DFT results

HSE06 run on YUO4 (P4/mmm), +0.8% biaxial strain in the (001) plane (remark: doubtful) finished: DOS within ~0.2 eV of EF = 0.114 states/eV per atom, spin polarisation of the electronic states near the Fermi level = 100 %
rMS-RPBEl run on A15 GeV3, under +1.8% shear between [110] and [001] finished: DOS within ~0.2 eV of EF = 1.446 states/eV per atom
TASK run on tetragonal Co2Ga2IrMn2Pd (P-4m2) finished: DOS within ~0.2 eV of EF = 0.426 states/eV per atom, spin polarisation of the electronic states near the Fermi level = -22.88 %, maximum local spin moment = 3.817 Bohr magnetons
LDA (VWN) run on trigonal NbS2Se2Sn (P-3m1) finished: DOS within ~0.2 eV of EF = 0.385 states/eV per atom
PBEsol+SOC run on tetragonal CrIr2Rh (P4/mmm) finished: DOS within ~0.2 eV of EF = 0.811 states/eV per atom, maximum local spin moment = 1.726 Bohr magnetons, largest magnitude of the atomic orbital moment μL = 0.044 Bohr magnetons
LAK run on Sr2Zn3Al5 (P-4m2), +3% biaxial strain in the (110) plane finished: DOS within ~0.2 eV of EF = 0.341 states/eV per atom
AM05 run on LaAuAl (C2/m) finished: DOS within ~0.2 eV of EF = 0.606 states/eV per atom
LDA run on Ti3Nb (Pmmn) finished: DOS within ~0.2 eV of EF = 1.349 states/eV per atom
PBEsol run on rhombohedral AuNi2Sn4 (R-3m), biaxially strained by +3.6% in the (11-20) plane finished: DOS within ~0.2 eV of EF = 0.412 states/eV per atom, E_strained − E_unstrained = 22.83 meV atom⁻¹, direction-averaged in-plane stress σip (positive for tension) = 4.750 GPa
rev-vdW-DF2 run on monoclinic MoPtS4 (C2/m) finished: DOS within ~0.2 eV of EF = 0.530 states/eV per atom, G_VRH = 32.30 GPa, E_Hill = 80.77 GPa, Poisson's ratio (Voigt–Reuss–Hill average) = 0.250
PBEsol run on cubic CrMn2Pd (Fm-3m), at the lattice parameters of CrMn2Ni (remark: doubtful) finished: DOS within ~0.2 eV of EF = 1.106 states/eV per atom, average band velocity magnitude at EF = 2.352 10⁵ m/s, spin polarisation of the electronic states near the Fermi level = -40.78 %, c11 = 277.7 GPa, c12 = 296.5 GPa, c44 = 124.1 GPa
LDA run on hexagonal B2Co3Hf (P6/mmm), at the lattice parameters of VCo3B2 finished: DOS within ~0.2 eV of EF = 0.473 states/eV per atom, maximum local spin moment = 0.000 Bohr magnetons